Simulation summary

DFT (r2SCAN) predicts that MgMnSTe (Pmc2_1, no. 26) has a total magnetic moment per atom of 1.25 Bohr magnetons per atom.
r2SCAN-L predicts that intermetallic ScAu (Pm-3m, no. 221) has a DOS within ~0.4 eV of E_F of 0.818 states/eV per atom.
DFT-PBEsol predicts that Cd substituting for Si in beta-Si3N4 (P63/m) (1 in 18) has a substitutional energy of 8.33 eV.
DFT-PBEsol gives the (010) surface plane of osmium bismuth selenide OsBiSe (P2_1/c, no. 14) (slab thickness = 12.8 Å) a specific surface energy of 1.09 J/m2.